1. otherwise H-terminated Si(001)-(2×1) with rebonded SB steps, reaction Si2H6(g) → SiH3* + SiH3* (dissociative adsorption) at the two atoms of the upper terrace's last dimer (bare Si and bare Si), 4.73 nm² supercell: transition-state theory on rev-vdW-DF2//r2SCAN+rVV10 (remark: r2SCAN+rVV10 missed its lab check on barriers) log rate (base 10, s⁻¹ per free site) with the gas at 1 Torr as the initial state, at 400 °C 0.2, log rate (base 10, s⁻¹ per free site) with the gas at 1 Torr as the initial state, at 600 °C 0.6, log rate (base 10, s⁻¹ per free site) with the gas at 1 Torr as the initial state, at 800 °C 0.8, log rate (base 10, s⁻¹ per free site) with the gas at 1 Torr as the initial state, at 1000 °C 1.0, log10(k/s⁻¹) from the adsorbed state at 400 °C 9.0, log10(k/s⁻¹) from the adsorbed state at 600 °C 9.7
2. H-covered 4H-SiC(000-1) with bilayer steps, apart from the reacting sites, reaction AlCl3(g) → AlCl2* + Cl* (dissociative adsorption; AlCl2 goes to the Si atom and Cl to the C atom) at an atom of a step's edge and a top atom bonded to it (bare Si and bare C), 2.62 nm² supercell: transition-state theory on HSE06-D3(BJ)//r2SCAN+rVV10 with a ωB97M-V cluster correction (remark: r2SCAN+rVV10 missed its lab check on barriers) log rate (base 10, s⁻¹ per free site) with the gas at 1 Torr as the initial state, at 1350 °C 2.3, log rate (base 10, s⁻¹ per free site) with the gas at 1 Torr as the initial state, at 1600 °C 2.4, log10(k/s⁻¹) from the adsorbed state at 1100 °C 1.4, log10(k/s⁻¹) from the adsorbed state at 1350 °C 3.3, log10(k/s⁻¹) from the adsorbed state at 1600 °C 4.8
3. amorphous SiO2 with an OH coverage of 4.1 nm⁻², etch step (*O)3Si(OH) + HCl(g) → (*O)3SiCl + H2O(g) (HCl replacing OH), initial first coordination shell of one Si: four O neighbors at 1.59, 1.61, 1.64, 1.65 Å, in-plane cell area 1.45 nm²: transition-state theory on r2SCAN+rVV10 (remark: this method missed its lab check on barriers; a lower path may exist; one patch of a glass that a learned potential made; one site of one small amorphous model; the surface is metastable, as it has a lower form) lg(r/s⁻¹) per free surface site at 25 °C, starting from the gas at a pressure of 1 Torr -13.9, lg(r/s⁻¹) per free surface site at 250 °C, starting from the gas at a pressure of 1 Torr -6.9, lg(r/s⁻¹) per free surface site at 600 °C, starting from the gas at a pressure of 1 Torr -3.0, log10(k/s⁻¹) from the adsorbed state at 25 °C -12.1, log10(k/s⁻¹) from the adsorbed state at 250 °C -1.5, log10(k/s⁻¹) from the adsorbed state at 600 °C 4.1
4. bare m-WO3(001) surface, ligand transfer O* + SOCl2 → O-SOCl* + Cl*, which hands Cl to a top W atom (originally bonded to 5 O), 1.08 nm² supercell: transition-state theory on ωB97M-V//r2SCAN+rVV10 (remark: not checked against measurements) lg(r/s⁻¹) per free surface site at 150 °C, starting from the gas at a pressure of 1 Torr -1.6, lg(r/s⁻¹) per free surface site at 250 °C, starting from the gas at a pressure of 1 Torr -1.3, lg(r/s⁻¹) per free surface site at 350 °C, starting from the gas at a pressure of 1 Torr -1.0, log10(k/s⁻¹) from the adsorbed state at 150 °C -0.1, log10(k/s⁻¹) from the adsorbed state at 250 °C 2.3, log10(k/s⁻¹) from the adsorbed state at 350 °C 3.9
5. (0001) surface of β-Si3N4 covered with NH2 (6.0 nm⁻²) and NH (6.0 nm⁻²), reaction N-SiH2I* + H → N-SiH2* + HI (ligand's removal by a hydrogen atom; following N-H* + SiH2I2 → N-SiH2I* + HI; the grafted Si is bonded to one NH of the surface), cell area 1.50 nm²: transition-state theory on HSE06-D3(BJ)//r2SCAN+rVV10 (remark: not checked against measurements; the products lie above the transition state; the saddle may be that of another motion) lg(r/s⁻¹) per vacant site for reaction from the gas phase at 100 °C and 1 Torr 3.8, lg(r/s⁻¹) per vacant site for reaction from the gas phase at 200 °C and 1 Torr 4.3, lg(r/s⁻¹) per vacant site for reaction from the gas phase at 300 °C and 1 Torr 4.7, lg(r/s⁻¹) per vacant site for reaction from the gas phase at 400 °C and 1 Torr 4.9
6. otherwise H-terminated Si(110), reaction GeH4(g) → GeH3* + H* (dissociative adsorption) at two bonded surface atoms (bare Ge and bare Ge), 1.25 nm² supercell: transition-state theory on HSE06-D3(BJ)//r2SCAN+rVV10 with a CCSD(T) cluster correction (remark: r2SCAN+rVV10 missed its lab check on barriers) log rate (base 10, s⁻¹ per free site) with the gas at 1 Torr as the initial state, at 400 °C -1.4, log rate (base 10, s⁻¹ per free site) with the gas at 1 Torr as the initial state, at 600 °C -0.3, log rate (base 10, s⁻¹ per free site) with the gas at 1 Torr as the initial state, at 800 °C 0.4, log rate (base 10, s⁻¹ per free site) with the gas at 1 Torr as the initial state, at 1000 °C 0.9, log10(k/s⁻¹) from the adsorbed state at 400 °C 5.8, log10(k/s⁻¹) from the adsorbed state at 600 °C 7.2
7. bare amorphous HfO2, etch step *Hf + *OH + HCl(g) → *Hf-Cl + H2O(g) (HCl turning OH into H2O; once the site has reacted with 1 HCl), 1.19 nm² cell: transition-state theory on RPBE//r2SCAN+rVV10 (remark: not checked against measurements; a barrierless path may exist; one patch of a glass that a learned potential made; the products lie above the transition state) lg(r/s⁻¹) per free surface site at 25 °C, starting from the gas at a pressure of 1 Torr -3.4, lg(r/s⁻¹) per free surface site at 250 °C, starting from the gas at a pressure of 1 Torr -0.8, lg(r/s⁻¹) per free surface site at 600 °C, starting from the gas at a pressure of 1 Torr 0.6
8. H-terminated GaN(0001) apart from the reaction site, reaction Ga(CH3)3(g) + NH2* → NH(Ga(CH3)2)* + CH4(g) (exchange with a surface group; the two bonds swap partners) at a surface Ga atom, H-covered to 0.75 monolayer, next to an H-covered Ga, 1.05 nm² periodic surface cell: transition-state theory on rev-vdW-DF2//r2SCAN+rVV10 (remark: not checked against measurements; other bonds change too; the surface rearranged as it relaxed) log rate (base 10, s⁻¹ per free site) with the gas at 1 Torr as the initial state, at 700 °C -2.3, log rate (base 10, s⁻¹ per free site) with the gas at 1 Torr as the initial state, at 900 °C -1.8, log rate (base 10, s⁻¹ per free site) with the gas at 1 Torr as the initial state, at 1100 °C -1.4
9. H-covered In0.5Ga0.5P(001)-2×2, reaction In(CH3)3(g) + H* → In(CH3)2* + CH4(g) (exchange with a surface group; the molecule's C atom bonds to the surface group's H atom, and the rest of the molecule stays on the surface) at a surface P atom, one H on each dimer, 1.28 nm² cell: transition-state theory on RPBE//r2SCAN+rVV10 (remark: not checked against measurements; one random arrangement of the alloy) log rate (base 10, s⁻¹ per free site) with the gas at 1 Torr as the initial state, at 400 °C -4.9, log rate (base 10, s⁻¹ per free site) with the gas at 1 Torr as the initial state, at 550 °C -4.0, log rate (base 10, s⁻¹ per free site) with the gas at 1 Torr as the initial state, at 700 °C -3.3
10. hydroxylated (0001) surface of α-Al2O3 with a bridging OH density of 15.3 nm⁻², reaction O-H* + SiH4 → O-SiH3* + H2 (first ligand exchange), 1.37 nm² supercell: transition-state theory on RPBE//r2SCAN+rVV10 (remark: r2SCAN+rVV10 missed its lab check on barriers) log rate (base 10, s⁻¹ per free site) with the gas at 1 Torr as the initial state, at 100 °C -23.2, log rate (base 10, s⁻¹ per free site) with the gas at 1 Torr as the initial state, at 200 °C -17.8, log rate (base 10, s⁻¹ per free site) with the gas at 1 Torr as the initial state, at 300 °C -14.3, log rate (base 10, s⁻¹ per free site) with the gas at 1 Torr as the initial state, at 400 °C -11.8
11. H-terminated Ge(100)-(2×1) (one H per dimer atom), etch step (*Ge)GeF3 + HCl(g) → *GeH + GeClF3(g) (HCl breaking the last Ge-Ge back bond; once the site has reacted with 2 HF), cell area 1.28 nm²: transition-state theory on RPBE//r2SCAN+rVV10 (remark: r2SCAN+rVV10 missed its lab check on barriers; other bonds change too) log10 of the rate of passage through the TS in s⁻¹ per free site from the gas-phase reactant at 1 Torr and 25 °C -29.5, log10 of the rate of passage through the TS in s⁻¹ per free site from the gas-phase reactant at 1 Torr and 250 °C -15.7, log10 of the rate of passage through the TS in s⁻¹ per free site from the gas-phase reactant at 1 Torr and 600 °C -8.2
12. amorphous InGaZnO4 with 6.9 OH/nm², reaction O-TaCl4* + H2O → O-TaCl3(OH)* + HCl (co-reactant's ligand exchange; following O-H* + TaCl5 → O-TaCl4* + HCl; the grafted Ta is bonded to one O and one OH of the surface), 1.16 nm² supercell: transition-state theory on r2SCAN+rVV10 (remark: this method missed its lab check on barriers; a higher saddle may lie on the way; one patch of a glass that a learned potential made) log rate (base 10, s⁻¹ per free site) with the gas at 1 Torr as the initial state, at 300 °C 1.0, log rate (base 10, s⁻¹ per free site) with the gas at 1 Torr as the initial state, at 400 °C 1.2